First-principles data

Task: estimate the r2SCAN result for a Ge vacancy near the GeO2/Ge(001) interface (Ge side of interface 2, 8.4 Å in, site bound to 4 Ge) (remark: one site in one model; not converged with the cell's size; the same calculation in HSE06 missed its lab check).
Answer: (-1/-2) charge transition level above the Ge VBM 0.00 eV